- BH2OC(CH3)(CHC(CH3)(O)) adsorbed on Mo(321): rev-vdW-DF2 minimum adsorbate–surface B–Mo distance 2.35 angstrom, minimum adsorbate–surface H–Mo distance 1.89 angstrom, minimum adsorbate–surface O–Mo distance 1.96 angstrom, minimum adsorbate–surface C–Mo distance 2.22 angstrom, d$_{max}$(B-H) within the adsorbate 1.40 angstrom, B–O bond distance in the adsorbate 1.47 angstrom